Computed values

Within HSE06, silicon on the aluminum site in hexagonal aluminum diboride (P6/mmm) (1 out of 8) is found to have a density of states within about 0.4 eV of the Fermi level of 0.112 states/eV per atom.
BaLaNO (Pca21) was studied in HSE06, where its volume equals 23.6 Å³ per atom.
the (010) monoclinic Sr2ZrSnO6 surface (P21/c) (11.5 Å thick layer) was studied in SG4, where its ionization potential equals 5.69 eV.
Within PBEsol, the (001) monoclinic Tl2TiCl2Br4 surface (C2/m) (11.7 Å thick layer) is found to have an electron affinity of 4.94 eV.
Within BEEF-vdW, a neutral vacancy on the palladium sublattice in trigonal IrPd2Te6 (P-31m) (27-atom supercell) is found to have a density of states within about 0.4 eV of the Fermi level of 0.428 states/eV per atom.
Within PET-OMat-S (machine-learned potential), zinc on the gallium site in trigonal Sc2Ir3Ga (P-3m1) (1 out of 6) is found to have a substitution energy of 0.52 eV.
Within HSE06, monoclinic Ti3SiO8 (Cm) is found to have a lattice constant a of 11.89 Å, a lattice constant b of 3.651 Å and a lattice constant c of 6.383 Å.
the (010) monoclinic In4NP2As surface (Cm) (8.0 Å thick layer) was studied in r2SCAN+rVV10, where its electron affinity equals 4.32 eV.
Neutral interstitial boron in hexagonal Ca2PtAl3 (P63/mmc) (supercell size: 36 atoms, reference: pure elements) was studied in SOGGA, where its formation energy equals 2.03 eV.
the (110) orthorhombic MgScZr2 surface (Pmm2) (7.7 Å thick layer) was studied in PBEsol, where its density of states within about 0.2 eV of the Fermi level equals 1.371 states/eV per atom.
hexagonal Nb3Zr3GeSi2 (P-62m) was studied in r2SCAN+rVV10 (remark: doubtful: it includes the strain energy of another functional's geometry), where its formation energy equals -0.54 eV per atom.
Neutral interstitial sulfur in trigonal TaMo3SSe7 (P3m1) (supercell size: 36 atoms, reference: pure elements) was studied in HSE06+D3(BJ) (remark: doubtful: it includes the strain energy of another functional's geometry), where its formation energy equals 0.97 eV.
Within r2SCAN+D3(BJ), a neutral vacancy on the platinum sublattice (site 2 of 2) in trigonal Zr2Pt3Se10 (P-3m1) (45-atom supercell) is found to have a density of states within about 0.4 eV of the Fermi level of 0.185 states/eV per atom.
The (110) surface of Cu2HgGeS2Te2 (Fmm2) (14.5 Å film) was studied in PBEsol, where its mean distance to the nearest neighbour equals 2.363 Å, its distance between the film's outermost nuclei equals 14.20 Å and its shortest distance between two atoms equals 2.168 Å.
the (001) tetragonal RuAl2 surface (I4/mmm) (4.2 Å thick layer) was studied in AM05 (remark: doubtful: it includes the strain energy of another functional's geometry), where its surface energy equals 2.04 J/m².
The (001) surface of Ag2SO3 (P21/c) (4.7 Å film) was studied in HSE06, where its theoretical smallest direct gap equals 4.256 eV. In the lab, bulk Ag2SO3 (P21/c) shows an optical gap of 3.31 eV (powder, UV-vis diffuse reflectance).
the (11-20) rhombohedral BaSrPtSi surface (R3m) (4.3 Å thick layer) was studied in r2SCAN, where its surface energy equals 0.61 J/m².
Within LDA, arsenic on the selenium site (next to 2 Pt and 1 Zr) in monoclinic HfZr2PtSe8 (P2/m) (1 out of 16) (remark: doubtful) is found to have a net spin moment of the cell of 0.245 μB and a largest spin moment on one atom of 0.091 μB.
the (11-20) trigonal Hg2Zn2SeTe3 surface (P3m1) (6.6 Å thick layer) was studied in EV93, where its theoretical smallest direct gap equals 1.587 eV.
Within HSE12s, Br substituting for Te in kotulskite (PdTe) (P63/mmc) (1 in 24) (remark: doubtful) is found to have a density of states within about 0.4 eV of the Fermi level of 0.367 states/eV per atom.
Within SevenNet-0 (machine-learned potential), trigonal CsKRhF6 (P3m1) (remark: doubtful: it relaxed to a cell whose proportions differ from the given one's by over 8%) is found to have a bulk modulus of 13 GPa.
ZnHgS2 (Pmc21) was studied in r2SCAN, where its volume equals 22.6 Å³ per atom.
A neutral vacancy on the tungsten sublattice (site 2 of 2) in trigonal NbW2S3Se3 (P3m1) (36-atom supercell) was studied in r2SCAN+rVV10 (remark: doubtful: the cells may differ in a second way, such as a distortion that only some of them made, so their differences needn't come from the stated change), where its density of states within about 0.4 eV of the Fermi level equals 0.441 states/eV per atom.
A neutral Si interstitial in TaSi2C3 (Cm) (36-atom cell) was studied in OFR2, where its density of states within about 0.4 eV of the Fermi level equals 0.190 states/eV per atom.
Within PBEsol, titanium on the scandium site (site 1 of 2) in monoclinic scandium(III) selenide (C2/c) (1 out of 12) (remark: doubtful) is found to have a net spin moment of the cell of 0.111 μB and a largest spin moment on one atom of 0.065 μB.
Within PBEsol, trigonal Mg9Zr3Zn2Cu22 (P31m) (two solute atoms far from each other) is found to have a density of states within about 0.4 eV of the Fermi level of 0.410 states/eV per atom and an interaction energy of the pair (negative for attraction) of 0.003 eV.
Within BEEF-vdW, the (11-20) trigonal TiNiAl2 surface (P3m1) (9.8 Å thick layer) (remark: doubtful: it includes the strain energy of another functional's geometry) is found to have a surface energy of 1.54 J/m².
the (010) monoclinic KGeF2Cl surface (P21/m) (8.8 Å thick layer) was studied in r2SCAN+D3(BJ), where its electron affinity equals 2.18 eV.
Manganese on the platinum site in pyrite-type platinum pernitride (1 out of 16) was studied in r2SCAN0, where its theoretical widest gap near the Fermi level equals 1.912 eV, its theoretical gap between filled and empty levels equals 1.912 eV, its net spin moment of the cell equals 3 μB and its largest spin moment on one atom equals 3.363 μB.
the (010) monoclinic Rb2Li2PbO4 surface (C2/m) (5.1 Å thick layer) was studied in r2SCAN, where its theoretical band gap equals 0.00 eV.
the (001) cubic SrPdP surface (P213) (12.7 Å thick layer) was studied in HSE06 (remark: doubtful: it includes the strain energy of another functional's geometry), where its surface energy equals 0.95 J/m².
Within r2SCAN, magnesium on the iron site in tetragonal Sr2FeO3F (I4mm) (1 out of 4) is found to have a net spin moment of the cell of 4 μB and a largest spin moment on one atom of 3.757 μB.